First-principles data

Task: estimate the GGA-PBEsol result for YHg2 (P6/mmm).
Answer: calculated band gap Eg 0.0 eV

Q: What does r²SCAN-L give for trigonal Sn3S2Se4 (#156)?
A: The electron effective mass is 0.40 mₑ.

Q: What does GGA-PBEsol give for V2Mn3Al (Cmmm) (remark: doubtful)?
A: The compression modulus is 217 GPa.

Q: What does r²SCAN give for monoclinic NaLi3Be2S4 (#8) (pressure: 2 GPa)?
A: The atomic volume is 15 A^3/atom.